Formula; Space group; System; Method; Remark; Result
ordered Ba1.5Sr0.5Bi; Immm; -; MACE-MPA-0 (machine-learned potential); -; volume 44.2 Å³/atom
YAl2SiGe; P3m1; 1 + 1 superlattice; PET-OMat-S (machine-learned potential); -; "shear modulus (Hill average) 40.46 GPa; Young's modulus (Hill average) 102.0 GPa; highest zone-centre vibration of the computed cell 356.2 cm⁻¹; Poisson's ratio (Hill average) 0.260; longitudinal speed of sound in a polycrystal 5.639 km/s; transverse speed of sound in a polycrystal 3.210 km/s"
BiSbSeTe2; -; free-standing 2D crystal; PBE+D3(BJ); doubtful; electron affinity 4.33 eV
PdRu; R-3m; 1/1 superlattice; GGA-PBEsol; -; density of states within about 0.4 eV of the Fermi level 1.310 states/eV per atom
Bi2S3; -; free-standing 2D crystal, parallel-stacked bilayer with S directly above non-interfacial S; HSE06@PBE; -; calculated band gap 1.42 eV
BaPbHfSnO6; P4mm; 1 + 1 superlattice; r²SCAN; -; formation energy -2.68 eV/atom
NiIr; Pmmm; 3 + 3 superlattice; PET-OMat-S (machine-learned potential); -; "shear modulus (Hill average) 119.0 GPa; Young's modulus (Hill average) 309.5 GPa; Poisson's ratio (Hill average) 0.301; longitudinal speed of sound in a polycrystal 5.078 km/s; transverse speed of sound in a polycrystal 2.710 km/s; elastic Debye temperature 384.7 K"
Ge2NbSiC2Sn2; P3m1; 2/2 superlattice; WC; doubtful: it includes the strain energy of another functional's geometry; formation energy 0.54 eV/atom
PtSSe; -; sheet, two layers, turned 180°, Se over Pt; LDA; -; calculated smallest direct gap 0.978 eV
ordered Na0.5Li0.5Se; P3m1; -; r²SCAN; -; volume 22.6 Å³/atom
ordered In0.5Ga0.5Se0.5Te0.5; -; free-standing 2D crystal; PBE+D3(BJ); doubtful; electron affinity 3.68 eV
anatase HfO2; -; -; GGA-PBEsol; doubtful; hole mass (harmonic mean over directions) 1.070 m_e
SnS2; -; free-standing 2D crystal, double layer, interlayer rotation 180°, S at the Sn top site; r2SCAN+rVV10; -; electron affinity 5.30 eV
ordered Zr0.5Hf0.5Ge; Pmmm; -; GGA-PBE; -; formation energy -0.54 eV/atom
AlGaPAs; Pmm2; 1 + 1 superlattice; GGA-PBEsol; -; volume 21.5 Å³/atom
ZrS2; -; sheet, two layers, turned 180°, S over S; HSE; -; calculated band gap 1.74 eV
WS2; -; free-standing 2D crystal, double layer, interlayer rotation 180°, S at the W top site; SCAN; -; ionization energy 5.51 eV
HfSe2; -; free-standing 2D crystal, two monolayers stacked with a 180° twist, selenium above selenium; PBE+D3(BJ); -; calculated smallest direct gap 1.429 eV
ordered InSe0.5S0.5; -; free-standing 2D crystal; HSE; -; calculated smallest direct gap 2.703 eV
ordered In0.5Ga0.5S; -; free-standing 2D crystal, bilayer, 0° twist, S atop Ga; PBE+D3(BJ); -; binding energy of the two layers 0.282 J/m²
PtSnPd2Te4; Pm; 1/1 superlattice; PET-OMAD-S (machine-learned potential); -; formation energy -0.25 eV/atom
AgRbMg2F6; P4/mmm; 1/1 superlattice; PET-MAD-S 1.6+D3(BJ) (machine-learned potential); -; formation energy -3.20 eV/atom
ordered K0.5Li0.5Ta0.5Nb0.5O3; R3; 2/2 superlattice; r2SCAN+D3(BJ)-ATM; doubtful; hole mass (harmonic mean over directions) 1.946 m_e
Bi2MnTe4; -; free-standing 2D crystal, two monolayers stacked with a 180° twist, tellurium above tellurium; PBE+D3(BJ); -; net magnetic moment 0.71 μB/atom